First-principles data

intermediate in the gas-phase ligand metathesis Hf(CH$_3$)Cl$_3$ + Al(CH$_3$)$_3$ → Hf(CH$_3$)$_2$Cl$_2$ + Al(CH$_3$)$_2$Cl, in the singlet state, with the new bonds and those yet to be cleaved
functional: ωB97X-D3(BJ)
Hf-Cl bond length (bond that breaks during the reaction): 2.61 Å
Hf-Cl Mayer bond order (bond broken by the reaction): 0.50
Al-C bond length (bond that breaks during the reaction): 2.01 Å
Al-C Mayer bond order (bond broken by the reaction): 0.80
Hf-C internuclear distance for the bond formed in going from reactants to products: 2.61 Å
Mayer bond order of the Hf–C bond formed in the reaction: 0.35